DFT results

## HCl/SnO₂(110) (rutile, 3.1 molecules nm⁻² adsorbed on the clean surface), 1.29 nm² cell
r2SCAN+rVV10 results
remark: from a provisional projection; sensitive to the slab's thickness
back-bond strength as mean ICOHP before modification, O–Sn bonds that stay intact at surface O bonding to 1 added H: -6.07 eV
avg. ICOHP (O–Sn back bonds, intact), after modification, surface O bound to 1 added H: -4.17 eV